Simulation summary

formula; space group; method; result
Ni3Pd2Pt6; P-1, No. 2; DFT (r2SCAN); "ρλ figure of merit along the worst transport axis 14.0 ×10⁻¹⁶ Ω m²; degree of transport spin polarisation 30 %"
ordered ScPtGa0.5Al1.5; Cm, No. 8; DFT (r2SCAN); N(EF) including spin-orbit coupling 0.38 per eV per atom